Simulation summary

formula	space group	case	method	remark	lowest resonant phonon-scattering frequency (sharp or broad, from the scattering phase shifts) [THz]
3C-SiC	F-43m	Sc on C's site, charge +3, Sc relaxed off the site, like an interstitial beside a vacancy	HSE06 (partly with r2SCAN force constants) + T-matrix	not checked against measurements; the defect's scattering is probably a little low; a charged defect's resonance can depend on the cell's size; from a small supercell, whose images affect the defect strongly; rough, as an atom is too loosely held to be harmonic	1.3
cubic InP	F-43m	H_P defect, charge +2, H relaxed off the site	r2SCAN + T-matrix	not checked against measurements; the defect's scattering is probably a little low; a charged defect's resonance can depend on the cell's size	1.4
diamond (C)	-	W_i defect, neutral	HSE06 (partly with r2SCAN force constants) + T-matrix	not checked against measurements; from a small supercell, whose images affect the defect strongly	5.2
sapphire (Al2O3)	-	Sb_Al defect, charge +2	HSE06 (partly with r2SCAN force constants) + T-matrix	not checked against measurements; the defect's scattering is probably a little low; a charged defect's resonance can depend on the cell's size	5.3
α-GaN	-	Mo_Ga defect, charge +1, 2 unpaired electrons	HSE06 (partly with r2SCAN force constants) + T-matrix	not checked against measurements; the defect's scattering is probably a little low; a charged defect's resonance can depend on the cell's size; leaves out scattering by the defect's spin or reorientation; from a small supercell, whose images affect the defect strongly	3.3
wurtzite AlN	-	Sn_Al defect, charge +1	r2SCAN + T-matrix	not checked against measurements; the defect's scattering is probably a little low; a charged defect's resonance can depend on the cell's size	4.2
cubic GaAs	-	Sr_Ga defect, charge -1, Sr relaxed off the site	PBEsol (partly with r2SCAN force constants) + T-matrix	not checked against measurements; the defect's scattering is probably a little low; a charged defect's resonance can depend on the cell's size; from a small supercell, whose images affect the defect strongly; rough, as an atom is too loosely held to be harmonic	0.90
bixbyite In2O3	Ia-3	indium vacancies, C2-symmetric In site, charge -3	HSE06 (partly with r2SCAN force constants) + T-matrix	not checked against measurements; the defect's scattering is probably a little low; a charged defect's resonance can depend on the cell's size; the change in the bonds probably reaches beyond the atoms calculated; a lower structure may have been missed; this charge state may not be the stable one	4.0
wurtzite BeO	P63mc	Zn on Be's site, charge -2	r2SCAN + T-matrix	not checked against measurements; the defect's scattering is probably a little low; a charged defect's resonance can depend on the cell's size	4.1
zinc blende BN	-	Ru_B defect, charge +1	PBEsol (partly with r2SCAN force constants) + T-matrix	not checked against measurements; the defect's scattering is probably a little low; a charged defect's resonance can depend on the cell's size; from a small supercell, whose images affect the defect strongly	4.9
zinc blende GeSi	-	Sb_Si defect, ordered model, charge +1	r2SCAN + T-matrix	not checked against measurements; the real, disordered material conducts heat much less well	2.4
β-Ga2O3	C2/m	Cl on O's site, threefold (two octahedral Ga neighbors) O site, charge +1	HSE06 (partly with r2SCAN force constants) + T-matrix	not checked against measurements; the defect's scattering is probably a little low; a charged defect's resonance can depend on the cell's size	3.1
diamond cubic Si	Fd-3m	Ta_i defect, charge +2, 3 unpaired electrons	PBEsol (partly with r2SCAN force constants) + T-matrix	not checked against measurements; leaves out scattering by the defect's spin or reorientation	6.2
zinc-blende AlP	F-43m	H on P's site, neutral, H relaxed off the site, like an interstitial beside a vacancy	r2SCAN + T-matrix	not checked against measurements	2.6
rutile SnO2	-	Cu_Sn defect, charge -1, 2 unpaired electrons	r2SCAN + T-matrix	not checked against measurements; the defect's scattering is probably a little low; a charged defect's resonance can depend on the cell's size; leaves out scattering by the defect's spin or reorientation	4.5
MgO	Fm-3m	K_Mg defect, charge -1	PBEsol (partly with r2SCAN force constants) + T-matrix	not checked against measurements; the defect's scattering is probably a little low; a charged defect's resonance can depend on the cell's size	7.0
ZnInGaO4	R3m	interstitial Al, ordered model, charge +3	PBEsol (partly with r2SCAN force constants) + T-matrix	not checked against measurements; the defect's scattering is probably a little low; a charged defect's resonance can depend on the cell's size; the real, disordered material conducts heat much less well	1.4
wurtzite ZnO	P63mc	Pt on Zn's site, neutral, 2 unpaired electrons, Pt relaxed off the site	HSE06 (partly with r2SCAN force constants) + T-matrix	not checked against measurements; leaves out scattering by the defect's spin or reorientation	1.0
zinc-blende ZnSe	F-43m	Al on Zn's site, charge +1	PBEsol (partly with r2SCAN force constants) + T-matrix	not checked against measurements; the defect's scattering is probably a little low; a charged defect's resonance can depend on the cell's size	2.8
monoclinic HfO2	P21/c	Y_Hf defect, charge -1	PBEsol (partly with r2SCAN force constants) + T-matrix	not checked against measurements; the defect's scattering is probably a little low; a charged defect's resonance can depend on the cell's size; the host's anharmonic force constants fit less well than usual	7.8
zinc blende BP	-	Hf_B defect, charge +1, Hf relaxed off the site	PBEsol (partly with r2SCAN force constants) + T-matrix	not checked against measurements; from a small supercell, whose images affect the defect strongly	2.8
zinc blende InAs	-	B_i defect, charge +1	HSE06 (partly with r2SCAN force constants) + T-matrix	not checked against measurements; the defect's scattering is probably a little low; a charged defect's resonance can depend on the cell's size; from a small supercell, whose images affect the defect strongly	1.3
monoclinic ZrO2	-	Mg_Zr defect, charge -2	HSE06 (partly with r2SCAN force constants) + T-matrix	not checked against measurements; the defect's scattering is probably a little low; a charged defect's resonance can depend on the cell's size; the host's anharmonic force constants fit less well than usual	5.7
sphalerite ZnTe	-	Sn_Zn defect, neutral, Sn relaxed off the site, like an interstitial beside a vacancy	HSE06 (partly with r2SCAN force constants) + T-matrix	not checked against measurements	1.4